Calculated properties

Crystal, Symmetry, Method, Calculated bandgap [eV]
C1 O5 Sr3, "Pnma, No. 62", HSE06, 6.39